Simulation summary

- SrPdP in P63/mmc: optB88-vdW density of states N(E) averaged over approximately EF ± 0.2 eV 0.641 states/eV per atom
- Zr3CdC in Pm-3m, on the lattice of Zr3InC: r2SCAN+rVV10 density of states N(E) averaged over approximately EF ± 0.2 eV 0.502 states/eV per atom
- Fe3VZr2 in R-3m, rhombohedral, at p = 8 GPa: DFT (PBEsol) density of states N(E) averaged over approximately EF ± 0.2 eV 0.954 states/eV per atom, DOS spin polarization near EF -23.13 %, largest on-site spin moment 0.742 μ_B
- ScY3Mg2 in P4/mmm, tetragonal: optB88-vdW density of states N(E) averaged over approximately EF ± 0.2 eV 1.543 states/eV per atom